{"compound": "CdInGaGeN4", "space_group": "I-4", "system": "-2% uniaxial strain along [100]", "method": "LAK", "calculated band gap [eV]": 1.37}
{"compound": "CaIrAu", "space_group": "Imma, No. 74", "method": "r2SCAN", "volume [Å³/atom]": 19.3}